Computed values

Calculations on a Cd atom occupying an In lattice site in Ag2InSe2S (Cc) (1/6 substitution) with N12 yield a density of states within about 0.4 eV of the Fermi level of 0.595 states/eV per atom. With r2SCAN+SOC, we obtain for Ba3MgLa3Se8 (R-3m) a density of states within about 0.4 eV of the Fermi level of 0.253 states/eV per atom. With TM, we obtain for a neutral native Ti interstitial in ordered Hf0.5Ti0.5O2 (Pnc2) (24 atoms per supercell) (remark: doubtful) a net spin moment of the cell of 0.484 μB and a largest spin moment on one atom of 0.412 μB. Calculations on a S atom occupying a N lattice site in Sr3MnN3 (P6_3/m) (1/12 substitution) with WC yield a density of states within about 0.4 eV of the Fermi level of 0.485 states/eV per atom, a spin polarisation near the Fermi level of 48.88 %, a net spin moment of the cell of 6.418 μB and a largest spin moment on one atom of 1.837 μB. Calculations on a Pb atom occupying a Zr lattice site (next to 6 C) in Zr8In2C3N3 (P-3m1) (1/24 substitution) with r2SCAN+SOC (remark: doubtful: it includes the strain energy of another functional's geometry) yield a substitution energy of 8.06 eV. With r2SCAN meta-GGA, we obtain for a neutral vanadium-on-Ta antisite defect (site 1 of 2) in VTa2NbC4 (I-4m2) (32 atoms per supercell) a mean outward shift of the defect site's first shell of neighbours of -0.032 Å and a largest shift of a host atom of 0.157 Å. With r2SCAN meta-GGA, we obtain for a H atom occupying a Ga lattice site in IGZO (R3m) (1/4 substitution) a substitution energy of 6.21 eV. Calculations on Sr2MnCu3As4 (P-4m2) with DFT (PBEsol) (remark: not the ground state) yield a bulk modulus of 77 GPa.